With LAK, we obtain for C on O's site in a stack of amorphous HfO2 and amorphous SiO2 between TiN(001) electrodes with 1.7 more O per nm² (2.1 Å from the electrode's outer plane at interface 1 (with the amorphous HfO2), at a site bonded to 2 Hf + 1 Ti, 8.6×10¹³ per cm²) (remark: one site in one model; includes a wider rearrangement of the stack; not checked against measurements) an energy to form the defect with electrons exchanged at the electrode Fermi level and atoms with graphite and free O2 molecules of 7.11 eV.
With harmonic transition-state theory on rev-vdW-DF2, we obtain for the reaction SiHI2* → SiHI* + I* on Si-terminated CoSi2(111) (remark: this method missed its lab check on barriers) a lg(k_fwd/s⁻¹) at 200 °C of 12.3, a lg(k_fwd/s⁻¹) at 300 °C of 12.3, a lg(k_fwd/s⁻¹) at 400 °C of 12.3 and a log10 of the site-normalized backward rate constant in s⁻¹ at unit coverages, 300 °C of 8.1.
With r²SCAN+rVV10, we obtain for polar orthorhombic ZrO2 (space group Pca2_1) with 3.12% of the cations replaced by Sc and 3.12% by Ta (relaxed lattice parameters and positions (zero stress), one Zr30ScTaO64 SQS, no configurational averaging) (remark: not checked against measurements) a mean high-frequency relative permittivity of 5.07.
Calculations on a single gas-phase pair of neutral H and Al atoms (lowest potential curve found, separated-atom asymptote set to zero) with scalar-relativistic LDA (remark: not checked against measurements) yield a potential energy of interaction with the atoms 0.05 Å apart of 2741.8 eV, a potential energy of interaction with the atoms 0.07 Å apart of 1769.1 eV, a potential energy of interaction with the atoms 0.1 Å apart of 1072.4 eV, a potential energy of interaction with the atoms 0.125 Å apart of 762.0 eV, a potential energy of interaction with the atoms 0.15 Å apart of 564.0 eV and a potential energy of interaction with the atoms 0.2 Å apart of 335.5 eV.
With r²SCAN+rVV10, we obtain for a free-standing (110) film of 12 cation layers cut from rock salt (Fm-3m) AlN (bare) (remark: not checked against measurements) an out-of-plane distance between metal-ion layers 1 and 2, numbered from each free surface and averaged over the two of 1.202 Å, an out-of-plane distance between metal-ion layers 2 and 3, numbered from each free surface and averaged over the two of 1.553 Å, an out-of-plane distance between metal-ion layers 3 and 4, numbered from each free surface and averaged over the two of 1.374 Å, an out-of-plane distance between metal-ion layers 4 and 5, numbered from each free surface and averaged over the two of 1.450 Å, an out-of-plane distance between metal-ion layers 5 and 6, numbered from each free surface and averaged over the two of 1.412 Å and an out-of-plane distance between metal-ion layers 6 and 7, numbered from each free surface and averaged over the two of 1.434 Å.
Calculations on the reaction IrO(chd)* → IrO* + chd* on Ir(111) (chd: 1,3-cyclohexadiene) with r²SCAN+rVV10//rev-vdW-DF2 (remark: the same calculation in rev-vdW-DF2 missed its lab check) yield an ETS − EIS, with the adsorbed reactant as initial state of 1.60 eV.
Calculations on a single gas-phase pair of neutral Mo and Ba atoms (lowest state identified, spin-unrestricted SCF) with scalar-relativistic MP2 (remark: unlike r2SCAN's) yield a net number of unpaired spins at a separation of 1.5 Å of 2, a net number of unpaired spins at a separation of 1.6 Å of 2 and a net number of unpaired spins at a separation of 1.8 Å of 2.
Calculations on a Si atom (bonded to 3 Si at 2.36 to 2.41 Å; 2.1 Å from the defect's centre; 3.2 Å into the Si from the interface) at a Si vacancy (charge -2; 4.8 Å into the Si from the interface) in a stack of SiO2 on (110)-oriented Si with HSE06 (remark: one small model of the interface) yield a ground-state intrinsic atomic orbital charge q_IAO of Si of -0.17 e.
Calculations on subsurface interstitial C under the Ru/Si-terminated CsCl-type RuSi(110) surface (1.4 carbon atoms per nm², in the most stable of the sites lying 2.15 to 4.3 Å under the surface) with RPBE on rescaled rev-vdW-DF2 geometries (remark: the same calculation in rev-vdW-DF2 missed its lab check on pure metals) yield a ΔE_abs of C vs. gas-phase CH4 − 2 H2 (negative = exothermic) of 3.73 eV and an energy relative to the C adatom of 1.05 eV.
With r²SCAN+rVV10, we obtain for wurtzite AlN doped with 25% In on the cation sites, with the dopants aligned in continuous columns along the c axis (no applied stress or strain, modeled with an Al36In12N48 cell) (remark: this method missed its lab check) a kt2 (electromechanical coupling) of 5.9 %.
With transition-state theory on r²SCAN+rVV10, we obtain for the reaction EtSH → SEt* + H* (by S-H scission; EtSH = ethanethiol) on clean Mo(110) surface (supercell area 1.12 nm², p_gas = 10 Pa) (remark: this method missed its lab check on sticking probabilities; with estimated vibrations) a log10(ν / s⁻¹) of the reaction out of the adsorbed state at 250 °C of 13.3 and a base-10 logarithm of the unimolecular rate constant from the adsorbed state in s⁻¹ at 250 °C of 11.7.
Calculations on CH3CH* → CH3C* + H* on the Al-terminated RuAl(100) surface with harmonic transition-state theory on RPBE//rev-vdW-DF2 yield a lg(k_fwd/s⁻¹) at 200 °C of -3.9, a lg(k_fwd/s⁻¹) at 300 °C of -0.9, a lg(k_fwd/s⁻¹) at 400 °C of 1.1 and a log10 of the site-normalized backward rate constant in s⁻¹ at unit coverages, 300 °C of 5.6.
Calculations on a single gas-phase pair of neutral S and Br atoms (lowest state identified, spin-unrestricted SCF) with scalar-relativistic r²SCAN yield a net number of unpaired spins at a separation of 0.5 Å of 5, a net number of unpaired spins at a separation of 0.6 Å of 3, a net number of unpaired spins at a separation of 0.7 Å of 3, a net number of unpaired spins at a separation of 0.8 Å of 3, a net number of unpaired spins at a separation of 0.9 Å of 1 and a net number of unpaired spins at a separation of 1 Å of 1.
With r2SCAN, we obtain for an In atom (bonded to 6 O; to 5 O without the defect; 2.04 Å from the defect) at an O vacancy holding one H (charge +1; as H on metal; the missing O was bonded to 3 In and 1 Zn; nearest metals In at 2.0 Å, In at 2.3 Å, In at 2.5 Å, Zn at 2.6 Å and Zn at 2.6 Å) in amorphous indium-zinc oxide (1:1 In:Zn) (remark: such values missed their lab check, which had only other elements; a learned potential made the glass) a ¹¹⁵In quadrupole coupling C_Q (eQV_zz/h) of -154 MHz and a quadrupolar asymmetry of 0.83.
Calculations on a Cl atom (in HCl, which has no bond to the surface; bonded to H; accepting an H bond from O, donating an H bond to O) of reacted PCl3 (split into Cl2P (on O) and HCl (with H from the slab, with no bond to the surface)) on hydroxylated α-Al2O3(0001) surface with 15.3 bridging OH groups per nm² (adsorbed at an areal density of 0.73/nm²) with HSE06 ΔSCF on r²SCAN+rVV10 geometries (remark: its lab check passed, but had no case like this; other products may be lower) yield a BE(Cl 2p3/2) relative to E_vac of the surface prior to adsorption (single-line experimental calibration) of 202.93 eV.
Calculations on the surface step AlH2(N(CH3)3)* → AlH(N(CH3)3)* + H* on the Ru(0001) surface with RPBE//rev-vdW-DF2 yield an ETS − EIS, with the adsorbed reactant as initial state of 0.11 eV.
With r²SCAN-D4//PBE0-D3(BJ), we obtain for the gas-phase reaction Zr(NH2)3(NMe2) → Zr(NH2)3 + NMe2 (remark: not checked against measurements) a bond dissociation enthalpy, ΔH_298 of 336.6 kJ/mol.
With PBEsol on r²SCAN geometries, we obtain for N on O's site (2.1 Å into the amorphous HfO2 from the electrode's outer plane; nearest its centre are N at 0.0 Å, Ti at 1.7 Å and Hf at 2.1 Å) in a stack of TiN(001)/a-HfO2/TiN(001) MIM structure with 5.2 added oxygen atoms per nm² (remark: atoms' shifts narrowly missed their lab check; one small model of the interface; the stack has a lower, rebuilt form) a defect-induced initial-state N 1s core-level shift for one atom 3.2 Å from the defect center of -0.06 eV, a defect-induced initial-state Hf 4f core-level shift for one atom 3.3 Å from the defect center of -0.24 eV and a defect-induced initial-state O 1s binding-energy shift averaged over 2 atoms 3.4 Å from the defect center of -0.10 eV.
Calculations on the gas-phase reaction Te(NEt2)2 + NH3 → Te(NH2)(NEt2) + HNEt2 with ωB97M(2)//PBE0-D3(BJ) (remark: not checked against measurements) yield a ΔrH(298 K) of 9.1 kJ/mol.
With CCSD(T)//ωB97X-D3(BJ), we obtain for the gas-phase dissociative electron attachment e⁻ + Si(O)MeF → SiOF + CH3⁻ (remark: not checked against measurements) a 0 K thermochemical threshold energy of 3.72 eV.
Calculations on CH2NH* → CH2N* + H* on the Si-terminated NbSi2(10-12) surface with r²SCAN+rVV10//rev-vdW-DF2 (remark: the same calculation in rev-vdW-DF2 missed its lab check; the surface itself rearranges) yield an ETS − EIS, with the adsorbed reactant as initial state of 0.98 eV and an ETS − E(gas-phase reactant) of -1.11 eV.
Calculations on gaseous TiCl(OH)2 (name: chlorodihydroxotitanium) with ωB97M-V//ωB97X-D3(BJ) yield a titanium 3d content of the orbital vacated by vertical electron removal of 78 %, a titanium 4s content of the orbital vacated by vertical electron removal of 13 %, a portion of the vertically ionised orbital falling outside the shells occupied in the free atoms of 6 % and a √⟨r²⟩ of the orbital emptied upon vertical ionization of 1.1 Å.
Calculations on a Ga atom (bonded to 4 O; 2.92 Å from the defect) at interstitial H (charge -1; as a hydroxyl; nearest metals Ga at 2.5 Å, Ga at 2.5 Å, Ga at 2.8 Å, Ga at 2.9 Å and In at 3.0 Å) in amorphous-phase InGaZnO4 with r2SCAN (remark: such values missed their lab check; a learned potential made the glass; metals trap two of the electrons, and in HSE06 such forms are almost never as stable as charge +1; includes a lasting rearrangement of the glass; the sign means little, as η is near 1) yield a ⁷¹Ga quadrupolar coupling constant C_Q of 13.0 MHz and a quadrupolar asymmetry of 0.98.
With PBE0-D3(BJ), we obtain for the gas-phase reaction BCl2(O2CH) → BCl2 + O2CH a minimum B-O distance to the leaving ligand in the reactant of 1.365 Å, an upper end of the range of B–O distances to the leaving ligand in the optimized reactant structure of 2.923 Å, a sum of Wiberg-Mayer bond orders to the leaving ligand of 1.05, a relaxed force constant (1/compliance constant) of the scissile bond of 543 N/m, a Bader fragment charge of the leaving ligand before dissociation of -0.80 e and a vertical electronic dissociation energy (unrelaxed fragments) of 553 kJ/mol.
With PBEsol ΔSCF on r²SCAN+rVV10 geometries, we obtain for a surface Co atom (bonded to 9 Co, and to Cl of the adsorbate; level with the adsorbate-free surface's top heavy atom; one of 3 alike) beside reacted MoO2Cl2 (split into ClMoO2 (on Co) and Cl (on Co)) on clean Co(0001) surface (adsorbed at an areal density of 1.19/nm²) (remark: its lab check passed, but had no case like this; other products may be lower; about the mean of a spin-split line) a Co 2p3/2 BE shift from the substrate signal of -0.21 eV.
With r2SCAN, we obtain for an O vacancy near the interface of amorphous SiO2 on amorphous InGaZnO4 (3.1 Å into the amorphous InGaZnO4 from interface 2, at a site bonded to 1 Ga + 1 In + 1 Zn) (remark: one site in one model; a metastable level in HSE06; the glass itself may hold the carrier; the same calculation in HSE06 missed its lab check) a thermodynamic charge-state transition energy (+1/0) measured from the valence band top of amorphous InGaZnO4 of 1.42 eV.
With HSE06, we obtain for interstitial Mo in diamond cubic Si in Fd-3m (charge +1, spin 1/2, about C3v symmetry, nucleus: Si with 4 Si at 2.35 to 2.36 Å, 4.52 Å from the atom with the most spin, mean of 3 alike) (remark: sensitive to the k-mesh; the isotropic part lacks core polarization) a ²⁹Si isotropic hyperfine coupling constant of -5.36 MHz and an anisotropic ²⁹Si hyperfine constant b (A∥ = a + 2b) of -0.30 MHz.
Calculations on a free-standing (001) film of 6 cation layers cut from tetragonal (P42/nmc) HfO2 (indexed on a 3.6 × 3.6 × 5.2 Å cell, with 1 × (O replaced by NH) on each face per 25 Å² cell) with r²SCAN+rVV10 (remark: not checked against measurements; it may have no barrier to the lower form; only metastable) yield a mean nearest-neighbor cation–anion distance in cation layer 1 from the surface (two-face average) of 2.068 Å, a mean nearest-neighbor cation–anion distance in cation layer 2 from the surface (two-face average) of 2.115 Å and a mean nearest-neighbor cation–anion distance in cation layer 3 from the surface (two-face average) of 2.128 Å.
Calculations on adsorbed SiBrI on Si-terminated tetragonal MoSi2(112) with rev-vdW-DF2 yield a sum of net atomic Bader charges over the adsorbate of -0.14 e, an adsorption-induced work function change at a coverage of one adsorbate per 1.24 nm² of 0.28 eV and a highest harmonic vibrational frequency of the adsorbate of 423 1/cm.
Calculations on the polar o-phase of ZrO2 (Pca2₁) ((101) growth plane, 0% biaxial strain) with r²SCAN+rVV10 yield a Zr effective coordination number of 6.8, a d_mean(Zr), bond length of 2.147 Å, an O effective coordination number of 3.4 and a d_mean(O), bond length of 2.145 Å.
Calculations on the gas-phase dissociative electron attachment e⁻ + P(O)H → PH + O⁻ with r²SCAN-D4//ωB97X-D3(BJ) (remark: not checked against measurements) yield a 0 K thermochemical threshold energy of 4.18 eV.
With r²SCAN+rVV10, we obtain for an inhibitor layer of butanal (bound by butanal + H* → C4H9O*) on OH/NH-covered β-Si3N4(0001), with 6.0 OH nm⁻² and 6.0 NH nm⁻² (supercell area of 1.50 nm²) (remark: this method missed its lab check on layers' densities and losses; the slab has a lower form; this layer may not form) a saturated surface coverage, with filling stopped when sites run out or the energy gain per further molecule is more than 0.5 eV below that of the first of 6.0 molecules per nm².